Computed values

Q: What does HISS give for a Si dangling bond (backed by two Ge and one Si) near the interface of HfO2/SiO2 on Si0.75Ge0.25(001) strained to Si (0.6 Å into the Si0.75Ge0.25 from interface 4, the lower (001) face of Si0.75Ge0.25 against SiO2) (remark: one site in one model; the same calculation in HSE06 failed its lab check on Si and SiC)?
A: The defect transition level (0/-1) above E_V of Si0.75Ge0.25 is 0.81 eV.

Q: What does TASK give for the H interstitial at the SiO2/Si0.75Ge0.25(110) interface (Si0.75Ge0.25 strained to Si) (0.1 Å into the Si0.75Ge0.25 from interface 2, bonded to 1 O at charge +1, bonded to 1 Si at charge -1) (remark: one site in one model; a metastable level in HSE06; the same calculation in HSE06 missed its lab check)?
A: The defect transition level (0/-1) above E_V of Si0.75Ge0.25 is 0.12 eV.

Task: estimate the HISS result for a missing germanium atom near the interface of pseudomorphic Si0.75Ge0.25 on Si(001) (0.7 Å into the Si0.75Ge0.25 from interface 1, at a site bonded to 4 Si) (remark: one site in one model; one charge is only metastable; a nearby site is lower; a lower state of another sort isn't counted; the same calculation in HSE06 missed its lab check).
Answer: defect transition level (+2/+1) above E_V of Si0.75Ge0.25 -0.08 eV